Computed values

compound, system, method, remark, result
Pca2_1 ZrO2 (110) slab in vacuum (8 cation layers), "polar direction c, strained +3% along both in-plane directions, no surface passivation", one-shot HSE06 on r²SCAN+rVV10 orbitals and geometries, not checked against measurements; the k-mesh can miss a band edge, E_ea relative to the bulk conduction-band edge (mean of both sides) 1.33 eV
Pca2_1 Hf0.5Zr0.5O2 (011) slab in vacuum (12 cation layers), "[001] polar axis, Hf and Zr on alternating atomic planes, adsorption of 3 H2O per face plus transfer of 1 H⁺ from the positive to the negative face in each 37 Å² cell", r²SCAN+rVV10, not checked against measurements; some molecules are loosely bound and turn easily; sensitive to the arrangement of H; the k-mesh can miss a band edge, "electron affinity from the bulk CBM at the positive polar surface 2.01 eV; electron affinity E_vac − E_C (bulk E_C, surface with negative bound polarization charge) 1.97 eV"
"free-standing (101)-oriented anatase TiO2 film (I41/amd, 4 cation layers thick)", "2×1 slab, +2 O (as peroxide) per surface per 39 Å² cell", one-shot HSE06 on r²SCAN+rVV10 orbitals and geometries, not checked against measurements; one-shot gaps come out too wide in this compound; the k-mesh can miss a band edge, E_ea relative to the bulk conduction-band edge (mean of both sides) 4.31 eV
a free-standing (001) film of 6 cation layers cut from polar orthorhombic (Pca21) HfO2, "polar axis c, with 3 H2O taken up on each face and 1 × (H⁺ taken off on the positive face and H⁺ added on the negative face) per 26 Å² cell", HSE06 on r²SCAN+rVV10 geometries, not checked against measurements; the lowest empty level may be a vacuum state; some molecules are loosely bound and turn easily; sensitive to the arrangement of H; the k-mesh can miss a band edge, EA (positive polar face) 1.89 eV; depth of the conduction band minimum below the vacuum level of the negative polar face 0.64 eV; computed VBM–CBM gap (counting any surface states) 5.3 eV
"a free-standing (100) film of 6 cation layers cut from cubic (fluorite, Fm-3m) CeO2", bare, HSE06 on r²SCAN+rVV10 geometries, not checked against measurements; the k-mesh can miss a band edge, E_ea relative to the bulk conduction-band edge (mean of both sides) 4.80 eV
"unsupported MgO(210) film (NaCl structure, Fm-3m, 19 cation layers)", uncovered surfaces, one-shot HSE06 on r²SCAN+rVV10 orbitals and geometries, not checked against measurements; the k-mesh can miss a band edge, E_ea relative to the bulk conduction-band edge (mean of both sides) -0.18 eV
free-standing (101)-cut membrane of rutile-structured SnO2 (P42/mnm) comprising 7 cationic layers, uncovered surfaces, r²SCAN+rVV10, not checked against measurements; the k-mesh can miss a band edge, E_ea relative to the bulk conduction-band edge (mean of both sides) 6.01 eV
free-standing (-201) nanosheet of β-Ga2O3 (C2/m) containing 6 layers of cations, "1 NH3 adsorbed per side per 45 Å², (2×1) surface unit cell, indices of the 12.2 × 3.0 × 5.8 Å bulk cell", r²SCAN+rVV10, not checked against measurements; sensitive to the arrangement of H; the k-mesh can miss a band edge, "electron affinity (E_vac − bulk E_C), higher-E_vac face 2.47 eV; EA (bulk band edge, lower-vacuum-level surface) 2.43 eV"